CdCuGaS3 (space group #8) by the study of doping limits (r²SCAN, against HSE06's band edges) → n-type doping limit below the conduction band minimum 0.14 eV, p-type doping limit relative to the valence band maximum -0.07 eV, lower of the n-type and p-type doping limits -0.07 eV
Sb2Te2S (space group Pnma) by the study of doping limits (r²SCAN+rVV10, against HSE06's band edges) → n-type doping limit below the conduction band minimum 0.18 eV, p-type doping limit relative to the valence band maximum -0.14 eV, max(n-type doping limit below CBM, p-type doping limit above VBM) 0.18 eV
Ge4Se3Te (space group #31) by the study of doping limits (r²SCAN+rVV10, against HSE06's band edges) → n-type doping limit below the conduction band minimum 0.81 eV, p-type doping limit relative to the valence band maximum -0.48 eV
O2SrZn (space group #62) by the study of doping limits (r²SCAN+rVV10, against HSE06's band edges) → n-type doping limit below the conduction band minimum 0.12 eV, p-type doping limit relative to the valence band maximum 0.23 eV, lower of the n-type and p-type doping limits 0.12 eV
Ba3Mo2O9 (space group R-3c) by the study of doping limits (r²SCAN, against HSE06's band edges) → n-type doping limit below the conduction band minimum -0.31 eV, p-type doping limit relative to the valence band maximum 1.40 eV, lower of the n-type and p-type doping limits -0.31 eV
BiBr6Li3 (space group #5) by the study of doping limits (r²SCAN+rVV10, against HSE06's band edges) → n-type doping limit below the conduction band minimum 1.99 eV
NaSrAs (space group P-62m) by the study of doping limits (r²SCAN, against HSE06's band edges) → n-type doping limit below the conduction band minimum -0.45 eV, p-type doping limit relative to the valence band maximum -0.39 eV
Ag2KS4Sb (space group #121) by the study of doping limits (r²SCAN, against HSE06's band edges) → n-type doping limit below the conduction band minimum 0.53 eV
MoSSe (space group #164) by the study of doping limits (r²SCAN+rVV10, against HSE06's band edges) → n-type doping limit below the conduction band minimum -1.00 eV
SSe3Zn4 (space group #160) by the study of doping limits (r²SCAN+rVV10, against HSE06's band edges) → n-type doping limit below the conduction band minimum 0.022 eV, p-type doping limit relative to the valence band maximum -0.54 eV
AlCd2CuS4 (space group #31) by the study of doping limits (r²SCAN, against HSE06's band edges) → n-type doping limit below the conduction band minimum 0.48 eV, p-type doping limit relative to the valence band maximum 0.60 eV, lower of the n-type and p-type doping limits 0.48 eV
Al2Ca3O12Si3 (space group #230) by the study of doping limits (r²SCAN, against HSE06's band edges) → n-type doping limit below the conduction band minimum 1.42 eV, p-type doping limit relative to the valence band maximum 0.86 eV